First-principles data

SnO$_2$ (tetragonal, P42/mnm) with 3.12% I occupancy of the O site (1.7×10²¹ cm⁻³), periodic charge-neutral dopants, lattice of the undoped crystal from r2SCAN, site point group m, no spin-orbit coupling | DFT-r2SCAN (remark: the same calculation in HSE06 missed its lab check; the host is distorted throughout the cell; another form is close in energy, and other methods may prefer it) | rise of the absorption edge (undoped host with as many electrons in rigid bands) 1.818 eV | optical effective mass (undoped host with as many electrons in rigid bands) 0.454 m_e | unscreened plasma energy (undoped host with as many electrons in rigid bands) 2.29 eV
MgZnO2 (Pmc21) with In on 12.5% of the Mg sites (2.6×10²¹ cm⁻³), ordered alloy, periodic array of neutral dopants, at the undoped r2SCAN lattice, no spin-orbit coupling | LAK on r2SCAN geometries (remark: the same calculation in HSE06 missed its lab check) | rise of the absorption edge (undoped host with as many electrons in rigid bands) 1.577 eV | optical effective mass (undoped host with as many electrons in rigid bands) 0.596 m_e | unscreened plasma energy (undoped host with as many electrons in rigid bands) 2.47 eV
P63mc phase of GaN incorporating 2.7×10²¹ Hf atoms per cm³ in place of 6.25% of its Ga atoms, without spin-orbit coupling, periodic arrangement of neutral dopant atoms, undoped bulk r2SCAN cell dimensions | HSE06 on r2SCAN geometries (remark: this method missed its lab check) | rise of the absorption edge (undoped host with as many electrons in rigid bands) 2.235 eV | optical effective mass (undoped host with as many electrons in rigid bands) 0.613 m_e | unscreened plasma energy (undoped host with as many electrons in rigid bands) 2.49 eV
AlN:O (P6_3mc, N_O = 6.7×10²⁰ cm⁻³, substitutional on 1.39% of the N sublattice), without spin-orbit coupling, periodic arrangement of neutral dopant atoms, undoped bulk r2SCAN cell dimensions | LAK on r2SCAN geometries (remark: the same calculation in HSE06 missed its lab check) | rise of the absorption edge (undoped host with as many electrons in rigid bands) 0.801 eV | optical effective mass (undoped host with as many electrons in rigid bands) 0.456 m_e | unscreened plasma energy (undoped host with as many electrons in rigid bands) 1.42 eV
ZnSe (F-43m) with As on 3.12% of the Se sites (6.9×10²⁰ cm⁻³), periodic array of neutral dopants, at the undoped r2SCAN lattice, no spin-orbit coupling | LAK on r2SCAN geometries (remark: the same calculation in HSE06 missed its lab check) | rise of the absorption edge (undoped host with as many holes in rigid bands) 0.270 eV | optical effective mass (undoped host with as many holes in rigid bands) 0.718 m_e | unscreened plasma energy (undoped host with as many holes in rigid bands) 1.15 eV
Zn-doped GaAlAs$_2$ (P-4m2, 1.4×10²¹ cm⁻³, 12.5% of Ga sites substituted), atomically ordered alloy, neutral dopants on a regular lattice, r2SCAN cell of the dopant-free crystal, SOC off | HSE06 on r2SCAN geometries (remark: this method missed its lab check) | rise of the absorption edge 0.390 eV | optical effective mass of the holes 0.495 m_e | unscreened plasma energy 1.95 eV
zinc-doped GaSb (F-43m) with a dopant concentration of 2.7×10²⁰ atoms/cm³ (1.56% of the gallium replaced), without spin-orbit coupling, r2SCAN+rVV10 cell size and shape kept as before doping, periodically spaced neutral dopants | LAK on r2SCAN geometries (remark: the same calculation in HSE06 missed its lab check) | rise of the absorption edge 0.305 eV | optical effective mass of the holes 0.313 m_e | unscreened plasma energy 1.10 eV
γ-InSe (R3m) doped with Cd on 3.12% of the In sites (5.3×10²⁰ cm⁻³), bulk layered crystal, periodic neutral dopants, site beside 3 Se and 1 In (lower half of its layer, along z), undoped r2SCAN+rVV10 lattice, site symmetry 3m, no SOC | r2SCAN on r2SCAN+rVV10 geometries (remark: the same calculation in HSE06 missed its lab check; another form is close in energy, and other methods may prefer it) | rise of the absorption edge 0.571 eV | optical effective mass of the holes 0.559 m_e | unscreened plasma energy 1.14 eV
InGaZnO4 (R3m) with Lu on 11.1% of the Zn sites (1.4×10²¹ cm⁻³), crystal with Ga and Zn in separate layers, periodic array of neutral dopants, at the undoped r2SCAN lattice, no spin-orbit coupling | DFT-r2SCAN (remark: the same calculation in HSE06 missed its lab check) | rise of the absorption edge (undoped host with as many electrons in rigid bands) 1.350 eV | optical effective mass (undoped host with as many electrons in rigid bands) 0.467 m_e | unscreened plasma energy (undoped host with as many electrons in rigid bands) 2.01 eV
ZnO:La (P6_3mc, N_La = 5.9×10²⁰ cm⁻³, substitutional on 1.39% of the Zn sublattice), without spin-orbit coupling, periodic arrangement of neutral dopant atoms, undoped bulk r2SCAN cell dimensions | TASK on r2SCAN geometries (remark: the same calculation in HSE06 missed its lab check) | rise of the absorption edge (undoped host with as many electrons in rigid bands) 0.882 eV | optical effective mass (undoped host with as many electrons in rigid bands) 0.398 m_e | unscreened plasma energy (undoped host with as many electrons in rigid bands) 1.43 eV
Zn$_2$SnO$_4$ (P$_{4122}$) with Ga replacing 6.25% of the Zn atoms, i.e. 1.5×10²¹ Ga atoms per cm³, r2SCAN cell dimensions of the dopant-free crystal, periodic neutral dopants on 6-coordinate sites with O ligands, local point group 2, spin-orbit effects excluded | TASK on r2SCAN geometries (remark: the same calculation in HSE06 missed its lab check; another form is close in energy, and other methods may prefer it) | rise of the absorption edge (undoped host with as many electrons in rigid bands) 1.284 eV | optical effective mass (undoped host with as many electrons in rigid bands) 0.487 m_e | unscreened plasma energy (undoped host with as many electrons in rigid bands) 2.09 eV
iodine-doped ZnTe (F-43m) with a dopant concentration of 2.8×10²⁰ atoms/cm³ (1.56% of the tellurium replaced), without spin-orbit coupling, r2SCAN+rVV10 cell size and shape kept as before doping, periodically spaced neutral dopants | LAK on r2SCAN geometries (remark: the same calculation in HSE06 missed its lab check; the sampled k-points may miss some valleys) | rise of the absorption edge (undoped host with as many electrons in jellium) 0.432 eV | optical effective mass (undoped host with as many electrons in jellium) 0.234 m_e | unscreened plasma energy (undoped host with as many electrons in jellium) 1.28 eV
P63mc phase of AlN incorporating 3.0×10²¹ O atoms per cm³ in place of 6.25% of its N atoms, without spin-orbit coupling, periodic arrangement of neutral dopant atoms, undoped bulk r2SCAN cell dimensions | DFT-r2SCAN (remark: the same calculation in HSE06 missed its lab check; the sampled k-points may miss some valleys) | rise of the absorption edge (undoped host with as many electrons in jellium) 1.084 eV | optical effective mass (undoped host with as many electrons in jellium) 0.546 m_e | unscreened plasma energy (undoped host with as many electrons in jellium) 2.75 eV
beryllium-doped InSb (F-43m) with a dopant concentration of 2.3×10²⁰ atoms/cm³ (1.56% of the indium replaced), without spin-orbit coupling, r2SCAN+rVV10 cell size and shape kept as before doping, periodically spaced neutral dopants | LAK on r2SCAN geometries (remark: the same calculation in HSE06 missed its lab check) | rise of the absorption edge 0.273 eV | optical effective mass of the holes 0.376 m_e | unscreened plasma energy 0.910 eV
Al-doped MgZnO$_2$ (Pmc2₁), 6.25% Al_Zn, 1.3×10²¹ cm⁻³, atomically ordered alloy, neutral dopants on a regular lattice, r2SCAN cell of the dopant-free crystal, SOC off | LAK on r2SCAN geometries (remark: the same calculation in HSE06 missed its lab check) | rise of the absorption edge (undoped host with as many electrons in rigid bands) 1.094 eV | optical effective mass (undoped host with as many electrons in rigid bands) 0.505 m_e | unscreened plasma energy (undoped host with as many electrons in rigid bands) 1.90 eV
monoclinic β-Ga$_2$O$_3$ (C2/m) with 2.5% of the Ga atoms replaced by Ta (9.5×10²⁰ cm⁻³), neutral dopant in a periodic supercell, site coordinated by 6 O, undoped r2SCAN lattice parameters, C$_s$ site symmetry, without SOC | TASK on r2SCAN geometries (remark: the same calculation in HSE06 missed its lab check) | rise of the absorption edge (undoped host with as many electrons in rigid bands) 0.982 eV | optical effective mass (undoped host with as many electrons in rigid bands) 0.438 m_e | unscreened plasma energy (undoped host with as many electrons in rigid bands) 1.73 eV
wurtzite CdSe (P6₃mc) in which Ga replaces 6.25% of the Cd atoms, a dopant density of 1.1×10²¹ cm⁻³, without spin-orbit coupling, r2SCAN+rVV10 cell size and shape kept as before doping, periodically spaced neutral dopants | DFT-r2SCAN (remark: the same calculation in HSE06 missed its lab check) | rise of the absorption edge (undoped host with as many electrons in rigid bands) 1.556 eV | optical effective mass (undoped host with as many electrons in rigid bands) 0.470 m_e | unscreened plasma energy (undoped host with as many electrons in rigid bands) 1.80 eV
Se-doped GaAlAs$_2$ (P-4m2, 1.56% of As sites substituted, 3.4×10²⁰ cm⁻³), atomically ordered alloy, neutral dopants on a regular lattice, r2SCAN cell of the dopant-free crystal, SOC off | DFT-r2SCAN (remark: the same calculation in HSE06 missed its lab check; the sampled k-points may miss some valleys) | rise of the absorption edge (undoped host with as many electrons in jellium) 0.309 eV | optical effective mass (undoped host with as many electrons in jellium) 0.276 m_e | unscreened plasma energy (undoped host with as many electrons in jellium) 1.31 eV
InN:O (P6_3mc, N_O = 8.9×10²⁰ cm⁻³, substitutional on 2.78% of the N sublattice), without spin-orbit coupling, periodic arrangement of neutral dopant atoms, undoped bulk r2SCAN cell dimensions | DFT-r2SCAN (remark: the same calculation in HSE06 missed its lab check) | rise of the absorption edge (undoped host with as many electrons in jellium) 1.728 eV | optical effective mass (undoped host with as many electrons in jellium) 0.427 m_e | unscreened plasma energy (undoped host with as many electrons in jellium) 1.70 eV
bromine-doped ZnTe (F-43m) with a dopant concentration of 2.8×10²⁰ atoms/cm³ (1.56% of the tellurium replaced), without spin-orbit coupling, r2SCAN+rVV10 cell size and shape kept as before doping, periodically spaced neutral dopants | LAK on r2SCAN geometries (remark: the same calculation in HSE06 missed its lab check) | rise of the absorption edge (undoped host with as many electrons in rigid bands) 0.435 eV | optical effective mass (undoped host with as many electrons in rigid bands) 0.234 m_e | unscreened plasma energy (undoped host with as many electrons in rigid bands) 1.28 eV
ZnSe (F-43m) with P on 3.12% of the Se sites (6.9×10²⁰ cm⁻³), periodic array of neutral dopants, at the undoped r2SCAN lattice, no spin-orbit coupling | DFT-r2SCAN (remark: the same calculation in HSE06 missed its lab check) | rise of the absorption edge (undoped host with as many holes in rigid bands) 0.272 eV | optical effective mass (undoped host with as many holes in rigid bands) 0.695 m_e | unscreened plasma energy (undoped host with as many holes in rigid bands) 1.17 eV
GaSb (F-43m) with Ge on 3.12% of the Ga sites (5.5×10²⁰ cm⁻³), periodic array of neutral dopants, at the undoped r2SCAN+rVV10 lattice, no spin-orbit coupling | DFT-r2SCAN (remark: the same calculation in HSE06 missed its lab check) | rise of the absorption edge (undoped host with as many electrons in rigid bands) 0.592 eV | optical effective mass (undoped host with as many electrons in rigid bands) 0.171 m_e | unscreened plasma energy (undoped host with as many electrons in rigid bands) 2.11 eV
Sn-substituted R3m InGaZnO$_4$ (Zn-site fraction 6.25%, dopant density 7.7×10²⁰ cm⁻³), crystalline, Ga and Zn in distinct layers, ordered neutral dopants, lattice constants fixed at pristine r2SCAN values, SOC neglected | LAK on r2SCAN geometries (remark: the same calculation in HSE06 missed its lab check) | rise of the absorption edge (undoped host with as many electrons in rigid bands) 1.409 eV | optical effective mass (undoped host with as many electrons in rigid bands) 0.497 m_e | unscreened plasma energy (undoped host with as many electrons in rigid bands) 2.06 eV
lithium-doped CdTe (F-43m) with a dopant concentration of 9.0×10²⁰ atoms/cm³ (6.25% of the cadmium replaced), without spin-orbit coupling, r2SCAN+rVV10 cell size and shape kept as before doping, periodically spaced neutral dopants | DFT-r2SCAN (remark: the same calculation in HSE06 missed its lab check) | rise of the absorption edge 0.516 eV | optical effective mass of the holes 0.671 m_e | unscreened plasma energy 1.36 eV
nitrogen-doped ZnTe (F-43m) with a dopant concentration of 5.6×10²⁰ atoms/cm³ (3.12% of the tellurium replaced), without spin-orbit coupling, r2SCAN+rVV10 cell size and shape kept as before doping, periodically spaced neutral dopants | LAK on r2SCAN geometries (remark: the same calculation in HSE06 missed its lab check) | rise of the absorption edge (undoped host with as many holes in rigid bands) 0.291 eV | optical effective mass (undoped host with as many holes in rigid bands) 0.528 m_e | unscreened plasma energy (undoped host with as many holes in rigid bands) 1.21 eV
phosphorus-doped ZnSe (F-43m) with a dopant concentration of 3.4×10²⁰ atoms/cm³ (1.56% of the selenium replaced), without spin-orbit coupling, periodic arrangement of neutral dopant atoms, undoped bulk r2SCAN cell dimensions | TASK on r2SCAN geometries (remark: the same calculation in HSE06 missed its lab check) | rise of the absorption edge 0.093 eV | optical effective mass of the holes 0.806 m_e | unscreened plasma energy 0.767 eV
cadmium-doped GaSb (F-43m) with a dopant concentration of 5.5×10²⁰ atoms/cm³ (3.12% of the gallium replaced), without spin-orbit coupling, r2SCAN+rVV10 cell size and shape kept as before doping, periodically spaced neutral dopants | LAK on r2SCAN geometries (remark: the same calculation in HSE06 missed its lab check) | rise of the absorption edge (undoped host with as many holes in rigid bands) 0.471 eV | optical effective mass (undoped host with as many holes in rigid bands) 0.325 m_e | unscreened plasma energy (undoped host with as many holes in rigid bands) 1.53 eV
Zn$_2$SnO$_4$ (P$_{4122}$) with H replacing 3.12% of the O atoms, i.e. 1.5×10²¹ H atoms per cm³, neutral charge state, periodic dopant images, 3 Zn and 1 Sn nearest neighbours, cell held at the pristine r2SCAN lattice, site symmetry 1, SOC neglected | HSE06 on r2SCAN geometries (remark: this method missed its lab check) | rise of the absorption edge (undoped host with as many electrons in rigid bands) 1.384 eV | optical effective mass (undoped host with as many electrons in rigid bands) 0.454 m_e | unscreened plasma energy (undoped host with as many electrons in rigid bands) 2.17 eV
tin-doped InSb (F-43m) with a dopant concentration of 4.5×10²⁰ atoms/cm³ (3.12% of the indium replaced), without spin-orbit coupling, r2SCAN+rVV10 cell size and shape kept as before doping, periodically spaced neutral dopants | TASK on r2SCAN geometries (remark: the same calculation in HSE06 missed its lab check; the sampled k-points may miss some valleys) | rise of the absorption edge (undoped host with as many electrons in jellium) 1.076 eV | optical effective mass (undoped host with as many electrons in jellium) 0.191 m_e | unscreened plasma energy (undoped host with as many electrons in jellium) 1.80 eV
Mg-substituted Ge (Fd-3m, dopant site fraction 3.12%, dopant density 1.4×10²¹ cm⁻³), neutral dopants in a periodic supercell, undoped r2SCAN lattice parameters, without SOC, CBM taken at L | HSE06 on r2SCAN geometries (remark: this method missed its lab check) | rise of the absorption edge (undoped host with as many holes in jellium) 1.225 eV | optical effective mass (undoped host with as many holes in jellium) 0.357 m_e | unscreened plasma energy (undoped host with as many holes in jellium) 3.25 eV